First-principles data

Compound & Symmetry & Functional & Remark & Result \\
\hline
CsCl-type CaHg & Pm-3m & optB88-vdW & - & mean atomic volume 27 A^3/atom \\
InAl2As2Sb & I-4m2 & DFT-PBEsol & doubtful & εs 15 \\